Simulation summary

When Ga₃NbSc₂ (#65) is calculated with r²SCAN, the ρ × λ (worst axis) is 24.5 ×10⁻¹⁶ Ω m². When Pd₂Co₃CuSe₈ (#160) is calculated with r²SCAN, the ρ × λ (worst axis) is 25.5 ×10⁻¹⁶ Ω m². We ran r²SCAN on Nb6WAl (Amm2) and found that its ρ × λ (worst axis) is 20.2 ×10⁻¹⁶ Ω m². We ran r²SCAN on Sc2FeIrGa4 (Amm2) and found that its ρ × λ (worst axis) is 52.8 ×10⁻¹⁶ Ω m². We ran r²SCAN on PdNiAs₆ (#12) and found that its ρ × λ (worst axis) is 19.0 ×10⁻¹⁶ Ω m². When Ag₄Sr₄Ba₃ (#71) is calculated with r²SCAN, the ρ × λ (worst axis) is 35.1 ×10⁻¹⁶ Ω m² and the transport spin polarisation is 0.0 %. We ran r²SCAN on Co₅WTi₄ (#123) and found that its ρ × λ (worst axis) is 26.6 ×10⁻¹⁶ Ω m² and its transport spin polarisation is 26 %. We ran r²SCAN on In₂NiMg₆ (#189) and found that its ρ × λ (worst axis) is 15.2 ×10⁻¹⁶ Ω m². We ran r²SCAN on Zn₈Au₃Ag₂ (#12) and found that its ρ × λ (worst axis) is 16.4 ×10⁻¹⁶ Ω m². We ran r²SCAN on Pb₂MgLi (#123) and found that its ρ × λ (worst axis) is 9.83 ×10⁻¹⁶ Ω m². When AlIrRhTa (#119) is calculated with r²SCAN, the ρ × λ (worst axis) is 49.0 ×10⁻¹⁶ Ω m². When LaRu2GeN (Cmcm) is calculated with r²SCAN, the ρ × λ (worst axis) is 26.8 ×10⁻¹⁶ Ω m². When La₂LiGe₄Si₂ (#65) is calculated with r²SCAN, the ρ × λ (worst axis) is 72.4 ×10⁻¹⁶ Ω m². We ran r²SCAN on ZnNi₉La₂ (#65) and found that its ρ × λ (worst axis) is 15.8 ×10⁻¹⁶ Ω m² and its transport spin polarisation is 15 %. We ran r2SCAN+rVV10 on C₁₆H₄AgCl₄N₈ (#88) and found that its ρ × λ (worst axis) is 480 ×10⁻¹⁶ Ω m². When BiIn₁₄Mg (#38) is calculated with r²SCAN, the ρ × λ (worst axis) is 17.4 ×10⁻¹⁶ Ω m².